According to DFT-HSE06, NaGa3SnP4 in P3m1 (temperature: 300) has a lattice thermal conductivity along the most conductive direction at room temperature from the Boltzmann transport equation with HSE06 of 11.23 W/mK, a mean lattice contribution to the thermal conductivity at room temperature with all elements monoisotopic (Boltzmann equation, HSE06) of 8.29 W/mK, a proportion of heat-carrying phonon scattering due to 4-phonon interactions at room temperature (Peierls-Boltzmann equation, HSE06 hybrid functional) of 17.1 %, a phonon mean free path at 50% cumulative lattice thermal conductivity at room temperature (BTE, HSE06) of 42.5 nm, a phonon thermal conductivity along a at room temperature from the BTE with HSE06 force constants of 11.23 W/mK and a HSE06 phonon thermal conductivity in the b direction at room temperature from Boltzmann transport theory of 11.23 W/mK.
At the DFT-HSE06 level, GaSnVO5 in P-1 (temperature: 300) (remark: without scattering by spins) shows a lattice thermal conductivity along the most conductive direction at room temperature from the Boltzmann transport equation with HSE06 of 33.22 W/mK, a mean lattice contribution to the thermal conductivity at room temperature with all elements monoisotopic (Boltzmann equation, HSE06) of 18.63 W/mK, a phonon thermal conductivity along a at room temperature from the BTE with HSE06 force constants of 33.21 W/mK, a HSE06 phonon thermal conductivity in the b direction at room temperature from Boltzmann transport theory of 9.76 W/mK and a lattice thermal conductivity along the c axis at room temperature (BTE, HSE06) of 12.80 W/mK.
According to DFT-HSE06, Ba3Al6Si2O16 in P1 has a lattice thermal conductivity along the most conductive direction at room temperature from the Boltzmann transport equation with HSE06 of 2.06 W/mK.
At the DFT-HSE06 level, CsSc2SbO6 in R-3 (temperature: 300) shows a lattice thermal conductivity along the most conductive direction at room temperature from the Boltzmann transport equation with HSE06 of 6.39 W/mK, a mean lattice contribution to the thermal conductivity at room temperature with all elements monoisotopic (Boltzmann equation, HSE06) of 4.65 W/mK, a proportion of heat-carrying phonon scattering due to 4-phonon interactions at room temperature (Peierls-Boltzmann equation, HSE06 hybrid functional) of 13.0 %, a phonon mean free path at 50% cumulative lattice thermal conductivity at room temperature (BTE, HSE06) of 18.0 nm, a phonon thermal conductivity along a at room temperature from the BTE with HSE06 force constants of 6.39 W/mK and a HSE06 phonon thermal conductivity in the b direction at room temperature from Boltzmann transport theory of 6.39 W/mK.